First-principles data

HSE06 run on Pt3Se4Te2, 2D slab (remark: doubtful) finished: conduction band minimum below the vacuum level = 3.81 eV
HSE12s run on Rb2Se4Sn2Sr (1 0 0) surface (C2/m), 7.9 Å thin film finished: conduction band minimum below the vacuum level = 3.00 eV
LDA run on As2Ga3InN2 (11-20) surface (R3m), 3.6 Å thin film finished: conduction band minimum below the vacuum level = 3.91 eV
TASK run on Al2KNbO6 (0 0 1) surface (C2/c), 5.7 Å thin film finished: conduction band minimum below the vacuum level = 1.25 eV
HSE06 run on CGeSi2 (0 1 0) surface (Cm), 10.0 Å thin film (remark: doubtful: this k-mesh is coarse for a metal) finished: conduction band minimum below the vacuum level = 3.97 eV
r²SCAN+D3(BJ) run on AuBa2Sb (1 1 0) surface (Fm-3m), 8.6 Å thin film finished: conduction band minimum below the vacuum level = 2.58 eV
r²SCAN run on Ba2Zn2O2SeTe (P3m1), (11-20) surface, 10.5 Å film finished: conduction band minimum below the vacuum level = 1.86 eV
PBEsol+D3(BJ) run on laurionite-type HIOSr (0 1 0) surface, 4.2 Å thin film finished: conduction band minimum below the vacuum level = 1.11 eV
sX-LDA run on KICl2 (potassium dichloroiodate) (C2/c), (0 0 1) face, 13.0 Å thin film finished: conduction band minimum below the vacuum level = 3.92 eV
HSE06 run on La2N3OTa (1 0 0) surface (Immm), 5.9 Å thin film finished: conduction band minimum below the vacuum level = 1.80 eV
r²SCAN+rVV10 run on NiO2 (P63mc), sheet, 3 layers finished: conduction band minimum below the vacuum level = 7.09 eV
r²SCAN run on RhSeI (P21/m), sheet, 2 layers finished: conduction band minimum below the vacuum level = 4.16 eV